DFT results

Formula; Symmetry; Case; Theory; Remark; Result
GaAl7N8; Cm; Ir on Al's site, an ordered alloy, on the 4b site with 4 N neighbours at a mean 1.89 Å; DD-RSH-CAM; -; "q_max (stable charge states) 2 e; lowest stable defect charge state -3 e"
monoclinic gallium oxide; -; Sr(Ga), direction-averaged, octahedral Ga position, defect charge -1, N_defect = 1 x 10^20 cm^-3, carrier scattering of phonons omitted; HSE06 (partly with r²SCAN force constants) + T-matrix and Boltzmann transport; the same calculation in r2SCAN missed its lab check on dopants that give free carriers; κ_L (300 K, defect mass perturbation only) 16.1 W/m·K